First-principles data

dicalcium nitride [R3̄m, no. 166], (112̄0) surface, thickness t = 5.4 Å | PET-MAD-S 1.6 (machine-learned potential) | surface energy 1.0 J m⁻²